Simulation summary

Calculations on rhombohedral RaHfBr6 (radium hafnium bromide) in R-3 with HSE06 yield a calculated least direct gap of 4.17 eV. With r2SCAN+U, we obtain for orthorhombic KCuO2 (potassium copper oxide) in Cmcm a calculated least direct gap of 1.68 eV.